DFT results

At the r²SCAN ΔSCF on r²SCAN+rVV10 geometries level, a surface F atom (bonded to 2 Hf; level with the adsorbate-free surface's top heavy atom; one of 2 alike) beside intact adsorbed HfCp(NMe2)3 on F-terminated m-HfO2(-111) (18.3 F nm⁻²) (adsorbed at a surface density of 0.76 × 10¹⁴ per cm²) (remark: its lab check passed, but had no case like this; the surface is metastable, as it has a lower form; a bond of the surface opens) shows a core-level F 1s binding energy (from the vacuum level of the adsorbate-free surface, calibrated to one measured line) of 693.08 eV.